compound; theory; VBO (film − the substrate) [eV]; CBO (film − the substrate) [eV]
film of KMgH3(110) (Pm-3m) on SnO2(110) (P42/mnm), lattice match 2; r2SCAN+rVV10 with HSE06 band edges; 1.64; 2.40
film of AgCl(110) (Fm-3m) on B6P(01-12) (R-3m); r2SCAN+rVV10 with HSE06 band edges; -0.147; -0.991
P4/nmm ThOS(001) on Fm-3m CaS(100); r2SCAN+rVV10 with HSE06 band edges; 0.0232; -1.52
film of InGaP2(001) (P-4m2) [zincblende (100)] on Zn3P2(001) (P42/nmc); r2SCAN+rVV10 with HSE06 band edges; -0.663; -0.0539